Computed values

crystal & symmetry & system & theory & result \\
\hline
trigonal TiMoN2 & P-3m1, #164 & - & PET-OMAD-S (machine-learned potential) & Hill-averaged shear modulus GH 186.7 GPa; E_Hill 465.1 GPa; C11 497.2 GPa; C12 162.4 GPa; C13 203.3 GPa; C33 641.4 GPa \\
trigonal ordered WS0.5Se1.5 & P3m1, #156 & - & r2SCAN+D3(BJ) & lattice constant a 3.263 angstrom; unit cell dimension c 12.90 angstrom; ρ_calc 8.883 g/cc; mean nearest-neighbor separation 2.488 angstrom \\
hexagonal Zr6NiTe2 & P-62m, #189 & (0001) in-plane biaxial strain of +2.4% & SevenNet-0 (machine-learned potential) & average volume per atom 22 Å³/atom \\
trigonal GeSi5C6 & P3m1, #156 & - & DFT-PBEsol & average volume per atom 11 Å³/atom \\
tetragonal B2CoNi & P4/mmm, #123 & - & DFT-r2SCAN & net magnetization 0.2 μ_B/atom \\
orthorhombic ordered Ga0.5Al0.5Bi & Pmc21, #26 & - & rSCAN & calculated electronic band gap 0.0 eV \\
monoclinic Co2InSb & P21, #4 & - & DFT-r2SCAN & net magnetization 0.6 μ_B/atom \\
rhombohedral GeSiCSn & R3m, #160 & - & rev-vdW-DF2 & average volume per atom 18 Å³/atom \\